According to optB88-vdW//rev-vdW-DF2, an adlayer of SiH on Si-terminated Mo3Si(110) (1.35 nm² cell) (remark: not checked against measurements) has a mean formation energy per adsorbate (0.7 per nm², against SiH4(g) and H2(g)) of -0.55 eV, a mean formation energy per adsorbate (3.0 per nm², against SiH4(g) and H2(g)) of -0.66 eV, a mean formation energy per adsorbate (5.9 per nm², against SiH4(g) and H2(g)) of -0.50 eV, a mean formation energy per adsorbate (8.9 per nm², against SiH4(g) and H2(g)) of -0.34 eV, a mean formation energy per adsorbate (11.8 per nm², against SiH4(g) and H2(g)) of -0.28 eV and a mean formation energy per adsorbate (13.3 per nm², against SiH4(g) and H2(g)) of -0.18 eV.
According to ωB97M-V//ωB97X-D3(BJ), the gas-phase dissociative ionization e⁻ + Mo(C4H6)(CO)3 → Mo(CO)3⁺ + 1,3-C4H6 + 2 e⁻ (ligand: butadiene) (remark: not checked against measurements; far from the other functionals) has a thermochemical threshold energy at 0 K of 10.05 eV.
According to HSE06 ΔSCF on r²SCAN geometries, an In atom (with a share of the trapped electrons; neighbours O at 2.14, 2.23, 2.23, 2.26 and 2.48 Å; nearest metal Zn at 3.07 Å; 3.73 Å from the defect) at interstitial H (charge -1; as a hydroxyl; nearest metals Zn at 2.6 Å, In at 2.7 Å, In at 2.8 Å, Zn at 2.9 Å and In at 3.1 Å) in a-InZnO (In:Zn = 2:1) (remark: not checked against measurements; a learned potential made the glass; it may ionize in a larger cell; metals trap two of the electrons, and in HSE06 such forms are almost never as stable as charge +1; without the cell's charged background, about 0.2 eV higher per unit of positive charge) has a core-level In 3d binding-energy shift (relative to its element's mean in the defect-free film) of -0.31 eV.
At the r2SCAN level, an interstitial O2 molecule in amorphous In-Ga-Zn oxide (In:Ga:Zn = 3:2:1) (mean over sites beside voids, Fermi level at the conduction band minimum, against O2 gas) (remark: a learned potential made the glass; not checked against measurements, and a related check on crystals missed; without dispersion) shows a formation energy (charge 0) of 0.76 eV, a formation energy (charge -1) of 0.38 eV and a formation energy (charge -2) of 0.20 eV.
At the ωB97M-V/SMD//B3LYP-D4 with 12 explicit outer waters plus a DLPNO-CCSD(T) correction found without them level, the aqueous equilibrium [Ti(H2O)7]⁴⁺ + F⁻ ⇌ [TiF(H2O)5]³⁺ + 2 H2O (remark: the same calculation in ωB97M-V/SMD missed its lab check; the method's mean absolute error on like measurements is 2.3 log units) shows a log10 of the binding constant at 25 °C of 20.8.
According to transition-state theory on rev-vdW-DF2//r²SCAN+rVV10, GeH4 adsorbed on OH-terminated amorphous SiO2 (4.1 OH nm⁻²) (in-plane cell area 1.45 nm²) (remark: not checked against measurements; one patch of a glass that a learned potential made; the reference surface relaxed to a lower form; the slab has a lower form) has a Arrhenius activation energy of molecular desorption (250 °C) of 0.18 eV, a log10 of the rate constant of molecular desorption in s⁻¹ (150 °C) of 12.1, a log10 of the rate constant of molecular desorption in s⁻¹ (250 °C) of 12.5, a log10 of the rate constant of molecular desorption in s⁻¹ (350 °C) of 12.8 and a log10 of the rate constant of molecular desorption in s⁻¹ (450 °C) of 12.9.
At the ωB97M-V/C-PCM//B3LYP-D4 level, the aqueous cleavage of the Si-O bond of Si(OPO(OH)2)(OSiH3)2-OSiH3 (a cluster model of SiO2) by OH⁻ (3 additional explicit H₂O, etchant at 1 mol L⁻¹, associative reaction path) (remark: this method missed its lab check) shows a Gibbs energy barrier at 25 °C (largest rise from the reactants or any minimum reached first) of 39.4 kJ/mol and a log10 of the Eyring rate per bond in s⁻¹ (25 °C, 1 mol/L of etchant) of 5.9.
At the r²SCAN+rVV10//rev-vdW-DF2 level, decomposition of surface-bound RuF2 to RuF* and F* on Ru/Si-terminated CsCl-type RuSi (110) (remark: the same calculation in rev-vdW-DF2 missed its lab check) shows an activation barrier from the adsorbed reactant of 0.55 eV.
According to r²SCAN+rVV10//rev-vdW-DF2, the reaction Ti(N(CH3)2)2CpN* + H* → Ti(N(CH3)2)CpN* + HN(CH3)2* on N/Ti-terminated TiN(100) (remark: this method puts whole depositions too far uphill) has a reaction energy (each species adsorbed separately) of -0.97 eV.
According to ωB97M-V//ωB97X-D3(BJ), the gas-phase dissociation SiCl2(py) → SiCl(py) + Cl (py: pyridine) (remark: not checked against measurements) has a bond dissociation energy at 0 K of 4.18 eV.
At the r²SCAN+rVV10 on rescaled r²SCAN geometries level, Cl at a vacancy trap on the Os sublattice of OsAl (No. 221) (Cl neighboring 8 Al and 5 Os, vacancy creation included, reference states: Cl2(g) for added Cl, elemental osmium for removed Os) (remark: not checked against measurements) shows a solution energy (without zero-point energy) of 2.89 eV and a solution energy (with zero-point energy from r2SCAN) of 2.90 eV.
At the ωB97M-V/SMD//B3LYP-D4 level, the aqueous oxidation of the Si-Ge bond of Si(GeH3)(OH)2-GeH3 (a cluster model of SiGe) by H2O2 with NH3 (3 further explicit waters, etchant at 1 mol/L, its parts already together, multistep oxidation) (remark: this method missed its lab check; ωB97M-V's barriers for Ge and SiGe are far above those from measured etch rates) shows a gas-phase electronic part of the Gibbs energy barrier at 25 °C of -2.5 kJ/mol, a continuum solvation part of the Gibbs energy barrier at 25 °C of -26.0 kJ/mol, a zero-point part of the Gibbs energy barrier at 25 °C of 11.1 kJ/mol, a thermal enthalpy part of the Gibbs energy barrier at 25 °C of -2.4 kJ/mol and an entropic (-TΔS) part of the Gibbs energy barrier at 25 °C of 62.6 kJ/mol.
At the rev-vdW-DF2 level, *SiH2Br2 → *SiHBr2 + *H over Mo(111) (remark: this method missed its lab check; it probably has a faster way to split; the saddle is mainly another motion than the bond's breaking; further bonds break past the saddle) shows an activation barrier from the adsorbed reactant of 0.02 eV and an energy of the transition state relative to the gas-phase reactant of -0.87 eV.
At the r²SCAN+rVV10 level, SiMe3(NHSiMe3) adsorbed on amorphous HfO2 with 6.7 OH per nm² (associative (non-dissociative) adsorption at 0.84 nm⁻²) (remark: one small patch, and a learned potential made the glass) shows a net Bader charge on the adsorbate of 0.04 e and a vacuum level shift on adsorption of -0.17 eV.
At the r²SCAN+rVV10 level, B/Lu co-substituted wurtzite AlN with cation-site fractions of 4.17% B and 4.17% Lu (fully relaxed Al44B2Lu2N48 supercell, one special quasi-random structure) shows a static permittivity perpendicular to c (at fixed strain) of 8.32 and a static permittivity along c (at fixed strain) of 9.58.
According to HSE06, carbon substituting for silicon with added hydrogen close to the interface of SiO2 with the (0001) and (000-1) faces of 4H-SiC (Si-face (0001) 4H-SiC under study at interface 1 with SiO2, defect depth 5.8 Å in the 4H-SiC) (remark: one site in one model; the passivant doesn't stay bonded at the defect; not checked against measurements) has a binding energy (positive if bound) relative to interstitial H 7.0 Å into the 4H-SiC (Fermi level at the VBM of 4H-SiC) of 1.71 eV and a binding energy (positive if bound) relative to interstitial H 7.0 Å into the 4H-SiC (Fermi level at mid-gap of 4H-SiC) of 1.78 eV.
According to r²SCAN+rVV10, the removal of one surface atom as CuF(g) on initially bare Cu(111), after adsorbing 1.5 F per nm² (0.66 nm² cell) (remark: not checked against measurements; an upper bound) has a removal energy (at the easiest site found, with any ligands taken from the surface) of 4.78 eV.
At the r²SCAN + Boltzmann transport with a constant mean free path level, PdH (Fm-3m) (r2SCAN structure) (remark: this method missed its lab check; the lattice has imaginary phonons at 295 K in one or more functionals) shows an ordinary weak-field Hall coefficient at 295 K (negative if electron-like) of -0.252 ×10⁻¹⁰ m³/C.
According to r²SCAN-D4/SMD//B3LYP-D4, aqueous-phase scission of the tin–oxygen bond in Sn(OH)3-OSn(OH)3 (a molecular model for SnO2) by the F⁻ ion (1 further explicit water, etchant at 1 mol/L, a path on which the metal first binds the new group) (remark: this method missed its lab check; the metal has fewer neighbors than in many solids, so may react far more easily than its film; the metal may hold too few waters; with so few waters the separated reactants lie too high, so the etchant seems too reactive; ωB97M-V's barriers on metals are below measured ones; forms with a further bridge, which can be much lower, were left out) has a Gibbs energy barrier at 25 °C (largest rise from the reactants or any minimum reached first) of 65.2 kJ/mol and a log10 of the Eyring rate per bond in s⁻¹ (25 °C, 1 mol/L of etchant) of 1.4.
At the B2GP-PLYP-D3(BJ)//ωB97X-D3(BJ) level, the gas-phase dissociative ionization e⁻ + MoCpH(CO)2 → MoH(CO)2 + Cp⁺ + 2 e⁻ (remark: not checked against measurements; a ground state's spin is unsure) shows a thermochemical threshold energy at 0 K of 12.74 eV.
According to r²SCAN+rVV10, polar o-ZrO2 with 12.5% of the cations replaced by Yb and 3.12% of the O sites left vacant as compensation (zero stress, single Zr28Yb4O62 SQS, single domain, axis 1 ∥ long axis, axis 3 ∥ P (fluorite reference)) (remark: functionals disagree widely) has a clamped-ion piezoelectric constant e33 of 0.51 C/m² and an internal-strain part of the piezoelectric constant e33 of -1.01 C/m².
At the transition-state theory on optB88-vdW//r²SCAN+rVV10 level, the reaction Hf(NEtMe)4 → C12H31HfN4* + H* (by C-H scission; Hf(NEtMe)4 = tetrakis(ethylmethylamido)hafnium) at a full inhibitor layer of aniline (bound by aniline → C6H6N* + ½ H2; 1.9 per nm²) on clean Ru(0001) (at a gas pressure of 10 Pa, in a 1.57 nm² simulation cell) (remark: not checked against measurements; assumes that the H is carried off; with estimated vibrations) shows a log10 of the net rate per site in s⁻¹, ignoring competing reactions (150 °C) of -1.0, a log10 of the net rate per site in s⁻¹, ignoring competing reactions (250 °C) of -2.1 and a log10 of the net rate per site in s⁻¹, ignoring competing reactions (350 °C) of -2.9.
At the ωB97M-V/SMD//B3LYP-D4 level, the aqueous-phase reaction of H2O with SiH(SiH3)2-SiH3 (Si cluster model) that breaks the Si-Si bond (model with 3 extra explicit waters, reacting directly in pure water without forming an adduct) (remark: this method missed its lab check; in ωB97M-V/SMD it lies below a neighboring minimum, so is no barrier from that side) shows a Gibbs energy of the second transition state relative to the separated reactants (2 H transfers, 25 °C) of 129.6 kJ/mol.
At the r²SCAN+rVV10 level, the reaction 1/2 F2(g) → F(surface) on initially bare NiSi(010), in the setting Pnma, whose b is the shortest axis, after adsorbing 7.1 F per nm² (1.13 nm² cell) (remark: not checked against measurements; a rebuilt layer, which a real surface needn't reach; the starting surface has a lower form) shows a mean reaction energy (from zero up to this coverage) of -4.50 eV and a mean reaction energy (from 3.5 per nm² up to this coverage) of -4.34 eV.
At the r2SCAN level, wurtzite GaN with compensating vacancies on 2.08% of the cation sites and compensating vacancies on 2.08% of the N sites (stress-free, Ga47N47 cell, lowest unconstrained path found for polarization reversal in 48 formula units) (remark: not checked against measurements) shows a switching barrier of 98.1 meV per formula unit.
According to PBEsol ΔSCF on r²SCAN+rVV10 geometries, a surface O atom (bonded to Al, and to Mo of the adsorbate; 0.9 Å above the adsorbate-free surface's top heavy atom) beside intact adsorbed MoOCl4 on clean α-Al2O3(0001) slab (adsorbate coverage of 0.73 per nm²) (remark: its lab check passed, but had no case like this; partly dissociated, with a bond stretched by over 18%; a bond of the surface opens; less sure, as electrons probably drifted into a level that the hole pulls down) has a core-level O 1s binding energy (from the vacuum level of the adsorbate-free surface, calibrated to one measured line) of 536.84 eV and a core-level O 1s binding-energy shift (relative to the substrate's own line) of 1.38 eV.
At the PBE0-D3(BJ) on r²SCAN+rVV10 geometries level, the reaction Si-Si + H2 → Si-H + H-Si of one molecule with one Si-Si bond in hydrogenated amorphous silicon, with 10% H (modelled as H12Si108) (at one 2.36 Å bond picked as typical, with the attacked Si bonded to 4 Si, and the leaving Si to 4 Si at angles of 88°, 102° and 111° to the bond) (remark: barely checked against measurements; a learned potential made the glass; other bonds change too; probably about 0.2 eV too low, to judge by coupled cluster on molecules) shows an activation barrier (from the molecule's lowest state beside the bond) of 1.63 eV.
According to r²SCAN+rVV10//rev-vdW-DF2, SiHF2 on the (211) surface of rhodium (remark: the same calculation in rev-vdW-DF2 missed its lab check; some starts fell apart, so it may be short-lived; the slab's lower magnetic state isn't used) has a formation energy (against HF(g), SiH4(g) and H2(g)) of -3.97 eV.
At the PBE0-D3(BJ)/SMD//B3LYP-D4 level, Si–Si bond rupture in aqueous medium with OH⁻ as the etching species (silicon represented by the cluster SiH2(OH)–SiH(SiH3)2) (3 additional explicit water molecules, 1 M etchant, direct pathway without adduct formation) (remark: this method missed its lab check) shows a Gibbs energy barrier at 25 °C (largest rise from the reactants or any minimum reached first) of 72.0 kJ/mol and a log10 of the Eyring rate per bond in s⁻¹ (25 °C, 1 mol/L of etchant) of 0.2.
At the r2SCAN level, Li on Zr's site at the I2 stacking fault on (0001) in Zr (P63/mmc) (remark: not checked against measurements) shows a segregation energy (on the site nearest the fault plane, negative if bound) of 0.018 eV and a segregation energy (on the lowest site near the fault, negative if bound) of -0.094 eV.
At the r²SCAN+rVV10 level, the reaction Ti-O + H2O → Ti-OH + H-O of one molecule with one Ti-O bond in amorphous SrTiO3 (at one 1.8 Å bond picked for a low transition state, with the attacked Ti bonded to 5 O, and the leaving O to 1 Ti and 3 Sr at angles of 94°, 105° and 156° to the bond) (remark: a learned potential made the glass; other bonds change too; the molecule splits at another bond first; the attacked bond doesn't fully break) shows a zero-point correction to the reaction energy (from the free gas and the empty glass) of 0.10 eV.
According to DD-PBE0 on HSE06 geometries, a vacancy in c-Si (charge +1, spin 1/2, about D2d symmetry, nucleus: Si with 4 Si at 2.34 to 2.39 Å, 2.35 Å from the atom with the most spin, mean of 8 alike) (remark: the ground state is unsure; may not be the lowest state of this charge; not fully relaxed; not the lowest state that a search found; the isotropic part lacks core polarization) has an isotropic ²⁹Si hyperfine coupling a of -6.50 MHz and an axial ²⁹Si hyperfine coupling b (A∥ = a + 2b) of -2.58 MHz.